When monoclinic In1 Mo1 O4 in No. 15 is calculated with r2SCAN+U, the Mo NQCC (absolute value) is 1.71 MHz and the highest zero-field quadrupole resonance frequency of the Mo nuclei is 0.492 MHz.